Simulation summary

We ran rev-vdW-DF2 on the reaction of adsorbed HI with adsorbed O to form adsorbed OH and adsorbed I on molybdenum (111) (remark: this method missed its lab check) and found that its activation barrier from reactants adsorbed at infinite separation is 0.33 eV.

We ran optB88-vdW//rev-vdW-DF2 on the reaction Ru(tmm)(CO)3* + O* → Ru(tmm)(CO)2* + CO2* on Ru(10-15) (tmm: trimethylenemethane) (remark: the same calculation in rev-vdW-DF2 missed its lab check; the path may rise further; only an estimate, as no saddle converged) and found that its activation barrier from reactants adsorbed at infinite separation is 1.17 eV.